Computed values

unsupported (100) thin film of fluorite-structured CeO2 (Fm-3m) with 6 cation layers, H2O coverage of 2 per 29 Å² on each side by r²SCAN+rVV10 (remark: not checked against measurements) -> energy relative to the bulk cubic (fluorite, Fm-3m) phase and free H2O at 0 K 0.7 meV per cation